Relaxed structures from a DFT study of Hf(NMe2)4 adsorbed on GaN(10-10), with one OH on each top Ga and one H on each top N

They can include metastable forms and reference structures, such as a clean host or a free molecule. Learned potentials proposed many of the starting structures, and made any amorphous part.

A slab (C8Ga48H48HfN52O12), relaxed in r2SCAN+rVV10 with the first 66 atoms held:
169
Lattice="10.8451 0 0 -4.9375 9.0948 0 0 0 38" pbc="T T F"
H 3.904 1.335 5
H 6.695 2.85 5.001
H -1.358 4.366 5.001
H 1.434 5.881 5.001
H 4.227 7.397 5
H -3.826 8.913 5
O 1.875 0.175 5.474
O 4.667 1.692 5.474
O 7.458 3.207 5.474
O -0.595 4.723 5.474
O 2.197 6.238 5.474
O 4.99 7.754 5.474
H 8.355 1.286 6.27
H 0.302 2.801 6.27
H 3.094 4.317 6.27
H 5.886 5.833 6.27
H -2.167 7.349 6.27
H 0.626 8.865 6.27
Ga 1.416 0.73 7.147
Ga 4.208 2.245 7.147
Ga 7 3.761 7.147
Ga -1.053 5.277 7.147
Ga 1.739 6.793 7.147
Ga 4.531 8.308 7.147
N 8.535 0.926 7.213
N 0.482 2.442 7.213
N 3.275 3.957 7.213
N 6.067 5.473 7.213
N -1.986 6.989 7.213
N 0.806 8.505 7.213
Ga 6.812 0.773 8.089
N 3.098 0.956 8.089
Ga -1.241 2.288 8.089
N 5.89 2.471 8.09
Ga 1.551 3.804 8.089
N -2.163 3.987 8.09
Ga 4.343 5.32 8.089
N 0.629 5.503 8.089
Ga -3.71 6.836 8.089
N 3.421 7.019 8.089
Ga -0.918 8.352 8.089
N -4.632 8.535 8.089
Ga 0.002 0.001 9.917
N 7.124 0.199 9.915
Ga 2.794 1.516 9.917
N -0.929 1.715 9.915
Ga 5.586 3.032 9.918
N 1.863 3.231 9.915
Ga -2.467 4.548 9.918
N 4.656 4.747 9.915
Ga 0.325 6.064 9.917
N -3.397 6.262 9.915
Ga 3.117 7.58 9.917
N -0.605 7.778 9.915
Ga 5.424 0.001 10.837
N 1.702 0.199 10.839
Ga 8.216 1.518 10.838
N 4.494 1.715 10.839
Ga 0.163 3.033 10.837
N 7.285 3.231 10.84
Ga 2.955 4.549 10.837
N -0.767 4.746 10.839
Ga 5.747 6.064 10.838
N 2.025 6.262 10.839
Ga -2.306 7.58 10.837
N 4.817 7.778 10.839
Ga 1.396 0.758 12.67
N 8.524 0.959 12.668
Ga 4.192 2.277 12.667
N 0.464 2.471 12.67
Ga 6.984 3.793 12.676
N 3.259 3.987 12.663
Ga -1.074 5.306 12.674
N 6.058 5.506 12.673
Ga 1.718 6.82 12.672
N -2.006 7.017 12.671
Ga 4.512 8.337 12.668
N 0.792 8.534 12.665
Ga 6.822 0.759 13.581
N 3.102 0.956 13.58
Ga -1.236 2.279 13.594
N 5.892 2.47 13.59
Ga 1.559 3.793 13.584
N -2.163 3.995 13.612
Ga 4.351 5.307 13.581
N 0.625 5.503 13.599
Ga -3.7 6.819 13.608
N 3.419 7.018 13.587
Ga -0.91 8.335 13.579
N 6.211 8.53 13.588
Ga 10.825 0.018 15.405
N 7.13 0.195 15.405
Ga 2.788 1.542 15.398
N 9.908 1.718 15.423
Ga 5.579 3.05 15.415
N 1.866 3.236 15.407
Ga -2.469 4.558 15.448
N 4.659 4.744 15.394
Ga 0.32 6.07 15.43
Ga 3.11 7.587 15.413
N -0.606 7.768 15.405
N -3.387 6.263 15.461
N 1.706 0.187 16.246
N 4.512 1.679 16.283
N 7.297 3.196 16.304
N -0.743 4.713 16.339
N 2.049 6.224 16.291
Ga -2.297 7.593 16.343
N 4.835 7.744 16.285
Ga 0.505 9.069 16.322
Ga 8.222 1.484 16.364
Ga 0.192 2.988 16.363
Ga 2.983 4.512 16.356
Ga 5.746 6.021 16.381
H 1.51 0.557 17.183
H 4.3 2.026 17.226
H 7.08 3.55 17.243
H 1.851 6.573 17.234
H 4.625 8.104 17.222
H -0.914 5.028 17.303
O 8.399 0.743 18.02
O 0.507 2.191 17.976
O 3.25 3.823 18.018
O 5.897 5.227 17.999
O 0.708 8.294 17.966
O -1.893 7.359 18.127
H -0.983 7.723 18.253
H 4.044 4.238 18.395
H 9.091 1.172 18.539
H 1.182 2.66 18.484
H 1.31 8.771 18.55
H -1.697 3.342 18.693
H 6.254 5.803 18.738
H 0.736 4.721 18.883
H -4.325 8.543 18.893
H 2.646 0.597 19.246
H 4.936 7.812 19.235
H 4.327 1.126 19.438
C -1.84 3.793 19.688
C 5.928 8.034 19.66
H 7.925 3.929 19.827
N -1.15 5.049 19.841
C 0.289 4.953 19.865
C 3.454 0.711 19.974
N 6.586 6.821 20.115
H 0.729 5.906 20.183
H -1.504 3.037 20.417
Hf -2.162 6.76 20.357
H 5.757 8.758 20.474
H 0.645 4.175 20.561
H 4.771 5.822 20.551
N -1.176 8.554 20.625
H 3.139 1.483 20.695
C 5.712 6.111 21.044
H 0.835 9.039 21.084
H 6.196 5.206 21.413
C -0.103 8.731 21.579
H 5.451 6.729 21.914
H 0.091 7.802 22.119
H 4.6 0.415 22.321
N -2.16 6.267 22.347
H -1.188 4.416 22.365
H -3.134 8.093 22.737
C -1.649 5.12 23.057
C -2.739 7.223 23.271
H -2.443 4.59 23.608
H -0.89 5.408 23.804
H -3.564 6.784 23.852
H -1.996 7.593 23.995

A slab (C8Ga48H48HfN52O12), relaxed in r2SCAN+rVV10 with the first 66 atoms held:
169
Lattice="10.8451 0 0 -4.9375 9.0948 0 0 0 38" pbc="T T F"
H 3.904 1.335 5
H 6.695 2.85 5.001
H -1.358 4.366 5.001
H 1.434 5.881 5.001
H 4.227 7.397 5
H -3.826 8.913 5
O 1.875 0.175 5.474
O 4.667 1.692 5.474
O 7.458 3.207 5.474
O -0.595 4.723 5.474
O 2.197 6.238 5.474
O 4.99 7.754 5.474
H 8.355 1.286 6.27
H 0.302 2.801 6.27
H 3.094 4.317 6.27
H 5.886 5.833 6.27
H -2.167 7.349 6.27
H 0.626 8.865 6.27
Ga 1.416 0.73 7.147
Ga 4.208 2.245 7.147
Ga 7 3.761 7.147
Ga -1.053 5.277 7.147
Ga 1.739 6.793 7.147
Ga 4.531 8.308 7.147
N 8.535 0.926 7.213
N 0.482 2.442 7.213
N 3.275 3.957 7.213
N 6.067 5.473 7.213
N -1.986 6.989 7.213
N 0.806 8.505 7.213
Ga 6.812 0.773 8.089
N 3.098 0.956 8.089
Ga -1.241 2.288 8.089
N 5.89 2.471 8.09
Ga 1.551 3.804 8.089
N -2.163 3.987 8.09
Ga 4.343 5.32 8.089
N 0.629 5.503 8.089
Ga -3.71 6.836 8.089
N 3.421 7.019 8.089
Ga -0.918 8.352 8.089
N -4.632 8.535 8.089
Ga 0.002 0.001 9.917
N 7.124 0.199 9.915
Ga 2.794 1.516 9.917
N -0.929 1.715 9.915
Ga 5.586 3.032 9.918
N 1.863 3.231 9.915
Ga -2.467 4.548 9.918
N 4.656 4.747 9.915
Ga 0.325 6.064 9.917
N -3.397 6.262 9.915
Ga 3.117 7.58 9.917
N -0.605 7.778 9.915
Ga 5.424 0.001 10.837
N 1.702 0.199 10.839
Ga 8.216 1.518 10.838
N 4.494 1.715 10.839
Ga 0.163 3.033 10.837
N 7.285 3.231 10.84
Ga 2.955 4.549 10.837
N -0.767 4.746 10.839
Ga 5.747 6.064 10.838
N 2.025 6.262 10.839
Ga -2.306 7.58 10.837
N 4.817 7.778 10.839
Ga 1.393 0.756 12.675
N 8.522 0.955 12.668
Ga 4.187 2.276 12.67
N 0.462 2.468 12.668
Ga 6.982 3.793 12.672
N 3.258 3.987 12.666
Ga -1.074 5.304 12.671
N 6.058 5.509 12.674
Ga 1.72 6.823 12.666
N -2.009 7.015 12.671
Ga 4.523 8.341 12.673
N 0.793 8.536 12.66
Ga 6.819 0.759 13.579
N 3.095 0.96 13.59
Ga 9.609 2.271 13.594
N 5.89 2.471 13.592
Ga 1.557 3.785 13.585
N -2.166 3.987 13.6
Ga 4.352 5.306 13.578
N 0.633 5.499 13.581
Ga -3.699 6.825 13.617
N 3.425 7.021 13.581
Ga -0.914 8.342 13.569
N -4.63 8.537 13.616
N 7.121 0.195 15.411
Ga 2.775 1.518 15.422
N 9.91 1.706 15.423
Ga 5.577 3.05 15.414
N 1.855 3.22 15.415
Ga -2.478 4.565 15.427
N 4.653 4.742 15.4
Ga 0.312 6.085 15.397
Ga 3.12 7.6 15.396
N -0.593 7.781 15.376
Ga 0.015 0.018 15.458
N -3.397 6.263 15.464
N 1.742 0.153 16.319
N 4.505 1.69 16.284
N 7.3 3.199 16.3
Ga 2.969 4.507 16.342
N -0.75 4.732 16.276
N 2.049 6.233 16.256
N 4.828 7.748 16.303
Ga 0.481 9.07 16.307
Ga 8.224 1.483 16.355
Ga 0.164 3.016 16.351
Ga 5.741 6.029 16.364
Ga -2.24 7.541 16.408
H 4.298 2.01 17.237
H 7.094 3.531 17.247
H -0.934 5.109 17.215
H 1.887 6.583 17.2
H 4.616 8.09 17.246
H 1.644 0.455 17.304
O 8.342 0.759 18.03
O 0.254 2.388 18.044
O 3.167 3.89 18.041
O 5.774 5.224 18.012
O -1.633 6.979 18.006
O 0.702 8.5 18.055
H 3.987 4.263 18.403
H 1.461 8.964 18.444
H 1.064 2.651 18.498
H 9.012 1.209 18.561
H -3.966 7.596 18.61
H 6.176 5.734 18.723
H 1.187 6.406 18.861
H 5.685 1.655 19.014
H -4.876 9.075 18.991
C -4.077 8.401 19.343
N 2.117 0.009 19.506
H -0.136 4.608 19.643
H -2.96 5.693 19.68
Hf -1.029 7.932 19.67
N 0.964 6.392 19.85
H 1.586 4.368 20.027
C 5.578 1.64 20.1
H 0.963 1.622 20.248
C 0.707 4.992 20.218
H 2.368 7.923 20.217
H 6.407 7.941 20.281
H 2.721 1.806 20.428
H 5.021 2.552 20.381
H 3.013 6.271 20.439
C 1.9 1.089 20.46
H 6.589 1.75 20.528
N 4.907 0.45 20.563
C 2.134 6.917 20.567
C -2.739 5.627 20.747
H -2.368 4.603 20.935
N -1.75 6.621 21.113
H 0.451 4.942 21.274
H 7.165 5.726 21.311
H 1.809 0.724 21.499
H 1.898 6.975 21.631
C 4.702 0.566 21.997
H 4.246 1.533 22.262
H -0.911 8.889 22.37
C -1.337 6.412 22.483
H 5.647 0.491 22.561
H -1.154 5.345 22.689
H -0.413 6.946 22.715
H -2.098 6.74 23.21

A slab (C8Ga48H48HfN52O12), relaxed in r2SCAN+rVV10 with the first 66 atoms held:
169
Lattice="10.8451 0 0 -4.9375 9.0948 0 0 0 38" pbc="T T F"
H 3.904 1.335 5
H 6.695 2.85 5.001
H -1.358 4.366 5.001
H 1.434 5.881 5.001
H 4.227 7.397 5
H -3.826 8.913 5
O 1.875 0.175 5.474
O 4.667 1.692 5.474
O 7.458 3.207 5.474
O -0.595 4.723 5.474
O 2.197 6.238 5.474
O 4.99 7.754 5.474
H 8.355 1.286 6.27
H 0.302 2.801 6.27
H 3.094 4.317 6.27
H 5.886 5.833 6.27
H -2.167 7.349 6.27
H 0.626 8.865 6.27
Ga 1.416 0.73 7.147
Ga 4.208 2.245 7.147
Ga 7 3.761 7.147
Ga -1.053 5.277 7.147
Ga 1.739 6.793 7.147
Ga 4.531 8.308 7.147
N 8.535 0.926 7.213
N 0.482 2.442 7.213
N 3.275 3.957 7.213
N 6.067 5.473 7.213
N -1.986 6.989 7.213
N 0.806 8.505 7.213
Ga 6.812 0.773 8.089
N 3.098 0.956 8.089
Ga -1.241 2.288 8.089
N 5.89 2.471 8.09
Ga 1.551 3.804 8.089
N -2.163 3.987 8.09
Ga 4.343 5.32 8.089
N 0.629 5.503 8.089
Ga -3.71 6.836 8.089
N 3.421 7.019 8.089
Ga -0.918 8.352 8.089
N -4.632 8.535 8.089
Ga 0.002 0.001 9.917
N 7.124 0.199 9.915
Ga 2.794 1.516 9.917
N -0.929 1.715 9.915
Ga 5.586 3.032 9.918
N 1.863 3.231 9.915
Ga -2.467 4.548 9.918
N 4.656 4.747 9.915
Ga 0.325 6.064 9.917
N -3.397 6.262 9.915
Ga 3.117 7.58 9.917
N -0.605 7.778 9.915
Ga 5.424 0.001 10.837
N 1.702 0.199 10.839
Ga 8.216 1.518 10.838
N 4.494 1.715 10.839
Ga 0.163 3.033 10.837
N 7.285 3.231 10.84
Ga 2.955 4.549 10.837
N -0.767 4.746 10.839
Ga 5.747 6.064 10.838
N 2.025 6.262 10.839
Ga -2.306 7.58 10.837
N 4.817 7.778 10.839
Ga 1.4 0.762 12.667
N 8.518 0.956 12.67
Ga 4.193 2.277 12.675
N 0.467 2.472 12.663
Ga 6.98 3.791 12.675
N 3.267 3.991 12.672
Ga -1.074 5.305 12.672
N 6.047 5.501 12.671
Ga 1.72 6.821 12.668
N -2 7.018 12.665
Ga 4.512 8.337 12.669
N 0.795 8.538 12.667
Ga 6.818 0.764 13.594
N 3.101 0.955 13.59
Ga -1.233 2.278 13.584
N 5.89 2.479 13.613
Ga 1.56 3.791 13.581
N 8.678 3.987 13.6
Ga 4.354 5.303 13.608
N 0.628 5.503 13.586
Ga -3.701 6.819 13.579
N 3.42 7.015 13.588
Ga -0.906 8.339 13.58
N -4.627 8.535 13.58
Ga -0.003 0.026 15.398
N 7.116 0.203 15.424
Ga 2.788 1.535 15.415
N -0.925 1.721 15.407
Ga 5.585 3.043 15.449
N 1.869 3.228 15.395
Ga -2.471 4.554 15.431
Ga 0.319 6.072 15.413
N 7.449 6.252 15.405
Ga 3.096 7.598 15.405
N -0.598 7.774 15.403
N 4.667 4.747 15.462
N 4.822 7.767 16.245
N 1.721 0.164 16.283
N 4.506 1.681 16.304
N 7.311 3.198 16.34
N -0.742 4.708 16.291
Ga 5.758 6.079 16.343
N 2.043 6.229 16.285
Ga -2.285 7.554 16.32
Ga 8.247 1.473 16.364
Ga 0.192 2.997 16.356
Ga 2.955 4.506 16.382
Ga 0.493 9.063 16.363
H 1.509 0.51 17.226
H 4.288 2.034 17.244
H -0.94 5.059 17.234
H 1.833 6.588 17.222
H 4.627 8.137 17.183
H 7.141 3.513 17.304
O 8.564 0.675 17.976
O 0.459 2.306 18.017
O 3.104 3.716 18.002
O -2.077 6.779 17.964
O 0.664 8.32 18.02
O 6.166 5.851 18.127
H 7.078 6.212 18.251
H 1.251 2.722 18.396
H 9.242 1.144 18.481
H -1.468 7.255 18.542
H 1.351 8.75 18.544
H 6.351 1.824 18.675
H 3.465 4.293 18.738
H 8.796 3.198 18.881
H 3.755 7.035 18.883
H 2.165 6.322 19.235
H 5.785 8.187 19.276
H -3.372 8.698 19.449
C 6.207 2.275 19.671
C 3.162 6.536 19.654
H 5.128 2.417 19.806
N 6.904 3.527 19.828
C 8.343 3.424 19.861
C -4.242 8.287 19.994
N 3.809 5.319 20.113
H -2.061 4.372 20.19
H 6.537 1.516 20.401
Hf 5.905 5.242 20.354
H 3.001 7.266 20.465
H 8.69 2.639 20.554
H 1.985 4.341 20.559
N 6.907 7.026 20.629
H -4.54 9.055 20.726
C 2.93 4.623 21.048
H -1.914 7.48 21.065
H 3.405 3.714 21.419
C -2.85 7.182 21.57
H 2.678 5.247 21.916
H -2.663 6.247 22.102
H 6.85 2.873 22.346
N 5.907 4.74 22.342
H -3.065 7.959 22.321
H 4.966 6.58 22.748
C 6.399 3.579 23.043
C 5.347 5.699 23.275
H 5.595 3.056 23.587
H 7.16 3.848 23.794
H 4.515 5.27 23.854
H 6.099 6.05 24

A slab (C8Ga48H48HfN52O12), relaxed in r2SCAN+rVV10 with the first 66 atoms held:
169
Lattice="10.8451 0 0 -4.9375 9.0948 0 0 0 38" pbc="T T F"
H 3.904 1.335 5
H 6.695 2.85 5.001
H -1.358 4.366 5.001
H 1.434 5.881 5.001
H 4.227 7.397 5
H -3.826 8.913 5
O 1.875 0.175 5.474
O 4.667 1.692 5.474
O 7.458 3.207 5.474
O -0.595 4.723 5.474
O 2.197 6.238 5.474
O 4.99 7.754 5.474
H 8.355 1.286 6.27
H 0.302 2.801 6.27
H 3.094 4.317 6.27
H 5.886 5.833 6.27
H -2.167 7.349 6.27
H 0.626 8.865 6.27
Ga 1.416 0.73 7.147
Ga 4.208 2.245 7.147
Ga 7 3.761 7.147
Ga -1.053 5.277 7.147
Ga 1.739 6.793 7.147
Ga 4.531 8.308 7.147
N 8.535 0.926 7.213
N 0.482 2.442 7.213
N 3.275 3.957 7.213
N 6.067 5.473 7.213
N -1.986 6.989 7.213
N 0.806 8.505 7.213
Ga 6.812 0.773 8.089
N 3.098 0.956 8.089
Ga -1.241 2.288 8.089
N 5.89 2.471 8.09
Ga 1.551 3.804 8.089
N -2.163 3.987 8.09
Ga 4.343 5.32 8.089
N 0.629 5.503 8.089
Ga -3.71 6.836 8.089
N 3.421 7.019 8.089
Ga -0.918 8.352 8.089
N -4.632 8.535 8.089
Ga 0.002 0.001 9.917
N 7.124 0.199 9.915
Ga 2.794 1.516 9.917
N -0.929 1.715 9.915
Ga 5.586 3.032 9.918
N 1.863 3.231 9.915
Ga -2.467 4.548 9.918
N 4.656 4.747 9.915
Ga 0.325 6.064 9.917
N -3.397 6.262 9.915
Ga 3.117 7.58 9.917
N -0.605 7.778 9.915
Ga 5.424 0.001 10.837
N 1.702 0.199 10.839
Ga 8.216 1.518 10.838
N 4.494 1.715 10.839
Ga 0.163 3.033 10.837
N 7.285 3.231 10.84
Ga 2.955 4.549 10.837
N -0.767 4.746 10.839
Ga 5.747 6.064 10.838
N 2.025 6.262 10.839
Ga -2.306 7.58 10.837
N 4.817 7.778 10.839
Ga 1.401 0.761 12.675
N 8.52 0.956 12.663
Ga 4.187 2.275 12.674
N 0.474 2.475 12.672
Ga 6.979 3.789 12.673
N 3.255 3.985 12.671
Ga -1.072 5.305 12.668
N 6.053 5.502 12.666
Ga 1.719 6.821 12.669
N -1.998 7.022 12.667
Ga 4.515 8.341 12.667
N 0.788 8.535 12.67
Ga 6.82 0.762 13.584
N 3.098 0.964 13.612
Ga -1.233 2.275 13.581
N 5.885 2.471 13.6
Ga 1.561 3.787 13.607
N -2.165 3.987 13.587
Ga 4.351 5.304 13.579
N 0.627 5.499 13.588
Ga -3.699 6.823 13.58
N 3.425 7.019 13.58
Ga -0.912 8.343 13.593
N -4.629 8.534 13.59
Ga -0.005 0.019 15.414
N 7.127 0.205 15.407
Ga 2.792 1.527 15.448
N -0.924 1.712 15.394
Ga 5.581 3.038 15.431
Ga -2.473 4.556 15.413
N 4.656 4.737 15.405
Ga 0.303 6.082 15.405
N -3.391 6.258 15.404
Ga 3.111 7.605 15.398
N -0.614 7.782 15.423
N 1.875 3.231 15.461
N 2.029 6.25 16.245
N 1.714 0.165 16.304
N 4.518 1.682 16.34
N 7.31 3.193 16.291
Ga 2.964 4.562 16.342
N -0.749 4.713 16.285
Ga 5.767 6.038 16.321
N 4.836 7.743 16.283
Ga 8.244 1.481 16.355
Ga 0.162 2.989 16.382
Ga -2.3 7.548 16.364
Ga 0.516 9.052 16.364
H 1.496 0.519 17.243
H 7.112 3.542 17.234
H -0.959 5.072 17.223
H 1.834 6.62 17.183
H 4.624 8.089 17.226
H 4.347 1.996 17.304
O 8.511 0.791 18.017
O 0.314 2.194 17.999
O 5.972 5.264 17.966
O -2.124 6.806 18.02
O 0.831 8.253 17.976
O 3.371 4.332 18.126
H 4.281 4.696 18.251
H 9.306 1.206 18.394
H 6.578 5.742 18.546
H -1.433 7.235 18.54
H 1.507 8.722 18.484
H 3.564 0.309 18.693
H 0.672 2.768 18.738
H 6.001 1.693 18.863
H 0.931 5.505 18.89
H -0.649 4.772 19.243
H 2.966 6.662 19.244
H 4.647 7.19 19.43
C 3.432 0.762 19.689
C 0.345 4.998 19.662
H 2.354 0.894 19.841
C 5.559 1.932 19.845
N 4.12 2.021 19.829
C 3.776 6.778 19.97
N 1.008 3.788 20.117
H 5.996 2.889 20.152
H 3.781 0.009 20.416
Hf 3.105 3.729 20.353
H 5.923 1.162 20.545
H 0.177 5.724 20.474
H -0.802 2.781 20.559
N 4.084 5.527 20.623
H 3.462 7.552 20.689
C 0.138 3.077 21.05
H 6.094 6.017 21.081
H 0.627 2.176 21.422
C 5.158 5.708 21.577
H -0.126 3.697 21.917
H 5.352 4.78 22.119
N 3.119 3.23 22.342
H 4.921 6.488 22.317
H 4.105 1.386 22.351
H 2.136 5.05 22.742
C 3.645 2.087 23.047
C 2.54 4.18 23.271
H 2.859 1.55 23.604
H 4.407 2.38 23.788
H 1.722 3.735 23.857
H 3.286 4.553 23.991

A slab (C8Ga48H48HfN52O12), relaxed in r2SCAN+rVV10 with the first 66 atoms held:
169
Lattice="10.8451 0 0 -4.9375 9.0948 0 0 0 38" pbc="T T F"
H 3.904 1.335 5
H 6.695 2.85 5.001
H -1.358 4.366 5.001
H 1.434 5.881 5.001
H 4.227 7.397 5
H -3.826 8.913 5
O 1.875 0.175 5.474
O 4.667 1.692 5.474
O 7.458 3.207 5.474
O -0.595 4.723 5.474
O 2.197 6.238 5.474
O 4.99 7.754 5.474
H 8.355 1.286 6.27
H 0.302 2.801 6.27
H 3.094 4.317 6.27
H 5.886 5.833 6.27
H -2.167 7.349 6.27
H 0.626 8.865 6.27
Ga 1.416 0.73 7.147
Ga 4.208 2.245 7.147
Ga 7 3.761 7.147
Ga -1.053 5.277 7.147
Ga 1.739 6.793 7.147
Ga 4.531 8.308 7.147
N 8.535 0.926 7.213
N 0.482 2.442 7.213
N 3.275 3.957 7.213
N 6.067 5.473 7.213
N -1.986 6.989 7.213
N 0.806 8.505 7.213
Ga 6.812 0.773 8.089
N 3.098 0.956 8.089
Ga -1.241 2.288 8.089
N 5.89 2.471 8.09
Ga 1.551 3.804 8.089
N -2.163 3.987 8.09
Ga 4.343 5.32 8.089
N 0.629 5.503 8.089
Ga -3.71 6.836 8.089
N 3.421 7.019 8.089
Ga -0.918 8.352 8.089
N -4.632 8.535 8.089
Ga 0.002 0.001 9.917
N 7.124 0.199 9.915
Ga 2.794 1.516 9.917
N -0.929 1.715 9.915
Ga 5.586 3.032 9.918
N 1.863 3.231 9.915
Ga -2.467 4.548 9.918
N 4.656 4.747 9.915
Ga 0.325 6.064 9.917
N -3.397 6.262 9.915
Ga 3.117 7.58 9.917
N -0.605 7.778 9.915
Ga 5.424 0.001 10.837
N 1.702 0.199 10.839
Ga 8.216 1.518 10.838
N 4.494 1.715 10.839
Ga 0.163 3.033 10.837
N 7.285 3.231 10.84
Ga 2.955 4.549 10.837
N -0.767 4.746 10.839
Ga 5.747 6.064 10.838
N 2.025 6.262 10.839
Ga -2.306 7.58 10.837
N 4.817 7.778 10.839
Ga 1.396 0.761 12.671
N 8.525 0.96 12.668
Ga 4.186 2.275 12.669
N 0.467 2.474 12.678
Ga 6.985 3.792 12.67
N 3.252 3.985 12.672
Ga -1.068 5.304 12.674
N 6.055 5.505 12.662
Ga 1.717 6.819 12.67
N -1.999 7.019 12.666
Ga 4.513 8.342 12.669
N 0.789 8.532 12.663
Ga 6.819 0.759 13.574
N 3.095 0.956 13.595
Ga -1.232 2.275 13.604
N 5.89 2.471 13.58
Ga 1.557 3.788 13.613
N -2.161 3.987 13.597
Ga 4.351 5.309 13.574
N 0.63 5.502 13.603
Ga -3.7 6.824 13.579
N 3.42 7.019 13.582
Ga -0.908 8.337 13.586
N -4.633 8.537 13.597
Ga -0.01 0.024 15.42
N 7.121 0.193 15.39
Ga 2.786 1.536 15.421
N 9.909 1.715 15.442
Ga 5.575 3.051 15.4
Ga -2.464 4.563 15.422
N 4.667 4.754 15.391
Ga 0.321 6.069 15.434
N -3.39 6.262 15.403
Ga 3.1 7.592 15.402
N -0.6 7.773 15.412
N 1.86 3.229 15.457
N 1.719 0.169 16.299
N 4.512 1.692 16.274
N 7.298 3.203 16.282
N -0.749 4.712 16.311
Ga 5.765 6.043 16.323
N 2.054 6.227 16.296
Ga -2.286 7.549 16.337
N 4.825 7.751 16.278
Ga 0.5 9.077 16.34
Ga 8.207 1.48 16.359
Ga 0.175 2.997 16.426
Ga 2.998 4.514 16.375
H 1.54 0.52 17.245
H 4.327 2.051 17.219
H 7.088 3.539 17.226
H 1.855 6.574 17.239
H 4.608 8.055 17.23
H -0.948 5.061 17.257
O 8.275 0.713 18.015
O 3.479 3.892 18.016
O 5.992 5.462 18.039
O -2.067 6.795 17.984
O 0.716 8.475 18.038
O 0.391 2.398 18.114
H 4.254 4.374 18.344
H 6.817 5.807 18.409
H 1.529 8.875 18.385
H -1.369 7.226 18.495
H 10.298 0.181 18.818
H 8.412 1.319 18.783
H 1.467 4.864 18.806
H 8.141 4.038 19.009
H 0.501 6.359 18.976
H 6.775 2.905 19.249
H -3.682 7.763 19.329
H 1.79 0.366 19.408
C 0.865 5.46 19.495
C 7.632 3.4 19.737
N 10.577 0.089 19.794
C -3.813 8.716 19.847
H 4.926 7.181 19.933
Hf -0.224 2.606 19.975
N -0.21 4.668 20.047
H 3.712 8.449 20.218
N 8.563 2.443 20.304
H 1.556 5.821 20.278
C 4.75 8.168 20.38
H 2.566 3.468 20.505
H 7.205 4.066 20.502
H -1.471 6.286 20.594
H -3.52 8.591 20.889
H 7.089 1.099 21.045
C -0.944 5.425 21.037
C 7.933 1.716 21.392
C 2.43 2.908 21.435
N 1.143 2.247 21.462
H 3.256 2.178 21.492
H -1.692 4.801 21.532
H 4.939 8.095 21.453
H -0.276 5.824 21.818
H 8.644 1.054 21.889
H 7.535 2.406 22.15
H 2.557 3.609 22.274
H 0.02 0.912 22.628
C 0.975 1.446 22.646
H 1.773 0.692 22.757
H 0.99 2.054 23.564
